r2SCAN run on Ba2Al3 (P-1), zinc-for-aluminum substitution (Zn(Al)) (site 1 of 2), 1 of 18 replaced finished: ΔE_sub = 0.08 eV
PET-MAD-S 1.6 (machine-learned potential) run on MgSc4Zr (P4/mmm) finished: frequency of the lowest Γ-point optical mode (negative values denote imaginary frequencies) = 76.68 cm^-1
r2SCAN run on Rb2NaRhBr6 (P-3m1) finished: hole conductivity effective mass (directional harmonic mean) = 3.347 m_0
MACE-MPA-0 (machine-learned potential) run on CaNbO3 (Pnma), (001) surface, 10.9 Å film finished: surface energy per unit area = 1.02 J/m^2
HISS run on pyrite-type LiO2 finished: density of states within about 0.4 eV of the Fermi energy = 0.945 states/eV per atom
PBEsol run on Ta2AuAl (Immm), copper-for-gold substitution (Cu(Au)), 1 of 9 replaced finished: density of states within about 0.4 eV of the Fermi energy = 0.594 states/eV per atom
r2SCAN run on SrAu10Al2 (P-1), Pd substituting for Au (next to 2 Al, 7 Au and 1 Sr), 1 in 20 finished: ΔE_sub = -0.44 eV
r2SCAN+SOC run on Rb2KAs (P63/mmc), (0001) surface, 10.7 Å film finished: E_vac − E_VBM = 1.92 eV
optB88-vdW run on MgZr2Ir3 (P4/mmm), Ru substituting for Ir (next to 6 Ir, 4 Mg and 4 Zr), 1 in 12 (remark: doubtful: it includes the strain energy of another functional's geometry) finished: ΔE_sub = 0.49 eV
PBEsol run on Hf4Zr4CN7 (Cm), neutral zirconium monovacancy (V(Zr)) (site 3 of 4), 48-atom supercell, elemental reference states finished: formation enthalpy = 3.28 eV
PBEsol run on ordered Ba0.75Sr0.25O (Amm2) (remark: doubtful: the cell and its end members may not have kept one structure) finished: ΔE_mix vs. P42/mnm BaO and P42/mnm SrO = 6.646 meV per atom
SOGGA run on CoNi2Al4 (C2/m) (remark: doubtful: it includes the strain energy of another functional's geometry) finished: formation energy per atom = -0.51 eV/atom
vdW-DF3-opt2 run on AlPSe3 (R3) (remark: doubtful: it includes the strain energy of another functional's geometry) finished: formation energy per atom = -0.39 eV/atom
HSE06 run on KICl2 (R-3m), tellurium-for-iodine substitution (Te(I)), 1 of 7 replaced (remark: doubtful: it includes the strain energy of another functional's geometry) finished: ΔE_sub = 1.19 eV
HSE06 run on SrMg2Rh2 (P4/mbm), (100) surface, 7.8 Å film finished: vacuum work function = 3.75 eV
HSE06 run on SrCu2Si2 (I4/mmm) finished: calculated band-gap energy = 0.00 eV